DFT results

Calculations on the dissociation of adsorbed CCHCCHC to adsorbed CCHC and CHC on Si-terminated TiSi(210) (lattice constants b < c < a) with harmonic transition-state theory on optB88-vdW//rev-vdW-DF2 (remark: the same calculation in rev-vdW-DF2 missed its lab check on barriers; the barrier may be too low, as DFT didn't follow the whole path) yield a log10 of the forward rate coefficient in s⁻¹ at 200 °C of 0.1, a log10 of the forward rate coefficient in s⁻¹ at 300 °C of 2.4, a log10 of the forward rate coefficient in s⁻¹ at 400 °C of 4.0 and a log10 k_b (s⁻¹ per site, unit coverages) at 300 °C of 5.2.
Calculations on splitting of SiCl(CH3)2* into co-products SiClCH3* and CH3* on the (0001) face of ruthenium with harmonic transition-state theory on r²SCAN+rVV10//rev-vdW-DF2 (remark: the same calculation in rev-vdW-DF2 missed its lab check on barriers) yield a log10 of the forward rate coefficient in s⁻¹ at 200 °C of 10.3, a log10 of the forward rate coefficient in s⁻¹ at 300 °C of 10.6, a log10 of the forward rate coefficient in s⁻¹ at 400 °C of 10.8 and a log10 k_b (s⁻¹ per site, unit coverages) at 300 °C of 5.2.
Calculations on the reaction CH3C(CH2)NCCHN* → CH3C(CH)NCCHN* + H* on Al/Co-terminated CoAl(110) with harmonic transition-state theory on optB88-vdW//rev-vdW-DF2 (remark: the same calculation in rev-vdW-DF2 missed its lab check on barriers) yield a log10 of the forward rate coefficient in s⁻¹ at 200 °C of 11.3, a log10 of the forward rate coefficient in s⁻¹ at 300 °C of 11.7, a log10 of the forward rate coefficient in s⁻¹ at 400 °C of 12.0 and a log10 k_b (s⁻¹ per site, unit coverages) at 300 °C of 7.6.
With harmonic transition-state theory on optB88-vdW//rev-vdW-DF2, we obtain for the elementary step Ti(CH2)Cl3* + * → TiCl3* + CH2* on Al-terminated Al3Ti(110) (remark: the same calculation in rev-vdW-DF2 missed its lab check on barriers) a log10 of the forward rate coefficient in s⁻¹ at 200 °C of 6.4, a log10 of the forward rate coefficient in s⁻¹ at 300 °C of 7.7, a log10 of the forward rate coefficient in s⁻¹ at 400 °C of 8.5 and a log10 k_b (s⁻¹ per site, unit coverages) at 300 °C of 7.4.
With harmonic transition-state theory on optB88-vdW//rev-vdW-DF2, we obtain for the dissociation of adsorbed Ta(HBr)NBr2 to adsorbed TaNBr2 and HBr on N-terminated ε-TaN(10-11) (remark: the same calculation in rev-vdW-DF2 missed its lab check on barriers; no saddle, as the path falls straight to the products) a log10 of the forward rate coefficient in s⁻¹ at 200 °C of 12.0, a log10 of the forward rate coefficient in s⁻¹ at 300 °C of 12.0, a log10 of the forward rate coefficient in s⁻¹ at 400 °C of 12.0 and a log10 k_b (s⁻¹ per site, unit coverages) at 300 °C of 5.7.
With harmonic transition-state theory on optB88-vdW//rev-vdW-DF2, we obtain for the reaction Pt(MeCp)(CH2)(CH3)2* → Pt(MeCp)(CH3)2* + CH2* on Pt(111) (remark: the same calculation in rev-vdW-DF2 missed its lab check on barriers) a log10 of the forward rate coefficient in s⁻¹ at 200 °C of 10.0, a log10 of the forward rate coefficient in s⁻¹ at 300 °C of 10.5, a log10 of the forward rate coefficient in s⁻¹ at 400 °C of 10.9 and a log10 k_b (s⁻¹ per site, unit coverages) at 300 °C of 6.2.
With harmonic transition-state theory on optB88-vdW//rev-vdW-DF2, we obtain for the dissociation of adsorbed CH3C(CH2)CH3 into adsorbed CH3C(CH2)CH2 and H on Mo(321) (remark: the same calculation in rev-vdW-DF2 missed its lab check on barriers) a log10 of the forward rate coefficient in s⁻¹ at 200 °C of 10.2, a log10 of the forward rate coefficient in s⁻¹ at 300 °C of 10.6, a log10 of the forward rate coefficient in s⁻¹ at 400 °C of 10.9, a log10 k_b (s⁻¹ per site, unit coverages) at 300 °C of 2.4 and a log10 of the probability of reaction per surface impingement from the gas at 300 °C of 0.0.
Calculations on bond scission in adsorbed SiF4 yielding SiF3* + F* on the Ni/Si termination of NiSi(010) (Miller indices for b < a < c) with harmonic transition-state theory on RPBE//rev-vdW-DF2 yield a log10 of the forward rate coefficient in s⁻¹ at 200 °C of 1.5, a log10 of the forward rate coefficient in s⁻¹ at 300 °C of 3.3, a log10 of the forward rate coefficient in s⁻¹ at 400 °C of 4.6, a log10 k_b (s⁻¹ per site, unit coverages) at 300 °C of -0.5 and a log10 of the probability of reaction per surface impingement from the gas at 300 °C of -12.6.
Calculations on the elementary step SiCl3CH2CHCH2* + * → CH2CHCH2* + SiCl3* on Si-terminated NiSi2(111) with harmonic transition-state theory on optB88-vdW//rev-vdW-DF2 (remark: the same calculation in rev-vdW-DF2 missed its lab check on barriers) yield a log10 of the forward rate coefficient in s⁻¹ at 200 °C of -1.3, a log10 of the forward rate coefficient in s⁻¹ at 300 °C of 1.3, a log10 of the forward rate coefficient in s⁻¹ at 400 °C of 3.2, a log10 k_b (s⁻¹ per site, unit coverages) at 300 °C of -2.1 and a log10 of the probability of reaction per surface impingement from the gas at 300 °C of -7.3.
Calculations on the reaction Al(N(CH3)2)2(EtCp)* → Al(N(CH3)2)2* + (EtCp)* on Al/Ni-terminated NiAl(110) with harmonic transition-state theory on RPBE//rev-vdW-DF2 (remark: an earlier saddle may be higher) yield a log10 of the forward rate coefficient in s⁻¹ at 200 °C of 7.2, a log10 of the forward rate coefficient in s⁻¹ at 300 °C of 8.4, a log10 of the forward rate coefficient in s⁻¹ at 400 °C of 9.3, a log10 k_b (s⁻¹ per site, unit coverages) at 300 °C of 7.4 and a log10 of the probability of reaction per surface impingement from the gas at 300 °C of -10.6.
With harmonic transition-state theory on optB88-vdW//rev-vdW-DF2, we obtain for the reaction (CH3)2NNH2* → CH3N(CH3)NH* + H* on Hf/N-terminated HfN(100) (remark: the same calculation in rev-vdW-DF2 missed its lab check on barriers; the program warned about an electronic state; the barrier may be too low, as DFT didn't follow the whole path) a log10 of the forward rate coefficient in s⁻¹ at 200 °C of 7.3, a log10 of the forward rate coefficient in s⁻¹ at 300 °C of 8.2, a log10 of the forward rate coefficient in s⁻¹ at 400 °C of 8.9, a log10 k_b (s⁻¹ per site, unit coverages) at 300 °C of -2.6 and a log10 of the probability of reaction per surface impingement from the gas at 300 °C of 0.0.
With harmonic transition-state theory on optB88-vdW//rev-vdW-DF2, we obtain for the decomposition CH2NH* → CH2N* + H* over MnP-structured RhSi (011), Si termination, axes b < a < c (remark: the same calculation in rev-vdW-DF2 missed its lab check on barriers) a log10 of the forward rate coefficient in s⁻¹ at 200 °C of 5.1, a log10 of the forward rate coefficient in s⁻¹ at 300 °C of 6.7, a log10 of the forward rate coefficient in s⁻¹ at 400 °C of 7.9, a log10 k_b (s⁻¹ per site, unit coverages) at 300 °C of 6.0 and a log10 of the probability of reaction per surface impingement from the gas at 300 °C of 0.0.
With harmonic transition-state theory on rev-vdW-DF2, we obtain for CH3NCCH2* → CH3NCCH* + H* on the Sc/Si-terminated ScSi(010) surface (lattice constants c < a < b) (remark: this method missed its lab check on barriers) a log10 of the forward rate coefficient in s⁻¹ at 200 °C of 5.5, a log10 of the forward rate coefficient in s⁻¹ at 300 °C of 6.8, a log10 of the forward rate coefficient in s⁻¹ at 400 °C of 7.8, a log10 k_b (s⁻¹ per site, unit coverages) at 300 °C of 4.5 and a log10 of the probability of reaction per surface impingement from the gas at 300 °C of 0.0.
With harmonic transition-state theory on optB88-vdW//rev-vdW-DF2, we obtain for the reaction H2* → 2 H* on Al-terminated θ-CuAl2(001) precovered with 9.6 Cl per nm² (lateral cell area: 1.46 nm²) (remark: the same calculation in rev-vdW-DF2 missed its lab check on clean surfaces' barriers; the surface itself rearranges; the layer has a lower arrangement that the search missed; the saddle has no imaginary mode on a rigid slab; may include a further rebuilding of the surface; DFT didn't follow the whole path) a log10 of the forward rate coefficient in s⁻¹ at 200 °C of -1.5, a log10 of the forward rate coefficient in s⁻¹ at 300 °C of 0.5, a log10 of the forward rate coefficient in s⁻¹ at 400 °C of 1.9 and a log10 k_b (s⁻¹ per site, unit coverages) at 300 °C of -0.1.
Calculations on N loss from CH2N* to give CH2* and N* on Si-terminated C49-TiSi2(021) (a axis shortest, b axis longest) with harmonic transition-state theory on optB88-vdW//rev-vdW-DF2 (remark: the same calculation in rev-vdW-DF2 missed its lab check on barriers) yield a log10 of the forward rate coefficient in s⁻¹ at 200 °C of 4.9, a log10 of the forward rate coefficient in s⁻¹ at 300 °C of 6.4, a log10 of the forward rate coefficient in s⁻¹ at 400 °C of 7.4 and a log10 k_b (s⁻¹ per site, unit coverages) at 300 °C of -0.2.
Calculations on the reaction Rh(acac)3* → Rh(acac)2* + acac* on Rh(111) precovered with 10.2 Si per nm² (1.57 nm² cell, acac: acetylacetonate) with harmonic transition-state theory on r²SCAN+rVV10//rev-vdW-DF2 (remark: the same calculation in rev-vdW-DF2 missed its lab check on clean surfaces' barriers; the saddle is mainly another motion than the bond's breaking; the slab's lower magnetic state isn't used; may be too fast, as any rise to the separated fragments isn't counted) yield a log10 of the forward rate coefficient in s⁻¹ at 200 °C of 8.3, a log10 of the forward rate coefficient in s⁻¹ at 300 °C of 9.2, a log10 of the forward rate coefficient in s⁻¹ at 400 °C of 9.8 and a log10 of the probability of reaction per surface impingement from the gas at 300 °C of 0.0.